DFT results

Task: estimate the rVV10 result for Ga4Al2P3Sb3 (No. 8).
Answer: calculated largest energy gap near the Fermi level 0.387 eV and calculated E_LUMO − E_HOMO 0.387 eV

Task: estimate the LDA result for the MgLa2O4 (110) surface (No. 64) (7.5 Å thick film) (remark: doubtful: it includes the strain energy of another functional's geometry).
Answer: γ_surf 1.47 J/m2

Q: What does AM05 give for the (110) surface of HfTiCu (I4mm) (4.3 Å film) (remark: doubtful: it includes the strain energy of another functional's geometry)?
A: The γ_surf is 2.22 J/m2.

Task: estimate the LDA result for a sheet of PdSnSe3 (P21/m) (1 layer) (remark: doubtful: it includes the strain energy of another functional's geometry).
Answer: enthalpy of formation -0.30 eV per atom

Q: What does HSE12s give for the (100) surface of LaRh2Si2N (I4/mmm) (6.0 Å film)?
A: The calculated band gap is 0.00 eV.

Q: What does r2SCAN give for Ta6SbAs8P3 (No. 1) (dopants close together)?
A: The electronic density of states near the Fermi level (within about 0.4 eV) is 0.134 states/eV per atom.

Task: estimate the TM result for ordered OsSi0.75Ge0.25 (No. 146).
Answer: enthalpy of formation -0.35 eV per atom

Task: estimate the SG4 result for a W(Sc) center in Y2Sc2In2O (No. 139) (with 10% tungsten) (remark: doubtful: the average over energy may be far from the value at the Fermi level itself, and can even change the other way).
Answer: electronic density of states near the Fermi level (within about 0.4 eV) 0.598 states/eV per atom

Q: What does WC give for a F(i)⁰ center in Y2SiMoO8 (No. 5) (supercell of 24 atoms)?
A: The total spin moment per cell is 1 Bohr magnetons and the largest atomic spin magnetic moment is 0.216 Bohr magnetons.

Task: estimate the MACE-MPA-0 (machine-learned potential) result for ordered In0.5Al0.5Se (No. 140) (remark: without LO-TO splitting).
Answer: highest optical phonon frequency at Γ 381 cm^-1

Q: What does LDA give for the Ti3SiO (110) surface (No. 63) (9.0 Å thick film)?
A: The electronic density of states near the Fermi level (within about 0.2 eV) is 0.769 states/eV per atom.

Task: estimate the r2SCAN+D3(BJ) result for a Zr(Sn)⁰ center in Hf2ZrSn2Se10 (No. 164) (45-atom host supercell, chemical potentials taken from the elemental phases).
Answer: formation energy -2.74 eV